DFT results

* am-InGaZnO₄, O atom (bonded to 1 Ga and 2 Zn at 1.81 to 1.93 Å), melt-quench model no. 1, without defects: r2SCAN (remark: such values missed their lab check; a learned potential made the glass; the sign means little, as η is near 1) quadrupole coupling C_Q of ¹⁷O 3.90 MHz, field-gradient asymmetry η 0.90